DFT results

Crystal & Space group & experiment & Theory & r2SCAN electron-phonon coupling constant λ at a doping of 0.1 holes per atom & r2SCAN logarithmically averaged phonon energy ħω_log at a doping of 0.1 holes per atom [meV] & Superconducting T$_c$ from an anisotropic r2SCAN calculation at a hole concentration of 0.1 per atom [K] & r2SCAN-calculated critical temperature for superconductivity at a hole doping level of 0.1 per atom [K] \\
\hline
Cd1 Sb2 & No. 98 & - & r²SCAN & 0.90 & 6.6 & 4.4 & 4.3 \\
As4 Cd2 Si1 Sn1 & No. 82 & - & r²SCAN & 0.56 & 11.2 & 2.3 & 2.0 \\
WS2 & P63/mmc & WS2 (2M): superconducting temperature = 8.8 K & r²SCAN & 0.42 & 19.5 & 1.3 & 1.1 \\
3R-molybdenum disulphide & No. 160 & MoS2 (1T, P-3m1): superconducting temperature = 4 K (magnetic and heat capacity) & r²SCAN & 0.42 & 24.4 & 1.6 & 1.4 \\